Simulation summary

| compound | symmetry | system | theory | calculated maximum bandgap in the neighbourhood of the Fermi energy [eV] | calculated gap between the highest occupied and lowest unoccupied levels [eV] | total magnetization of the cell [Bohr magnetons] | maximum local spin moment [Bohr magnetons] |
|---|---|---|---|---|---|---|---|
| Cu2ZnSnS4 | I-42m | Cr substituting for Zn, 1 in 5 | HSE06 | 1.044 | 1.044 | 4 | 3.471 |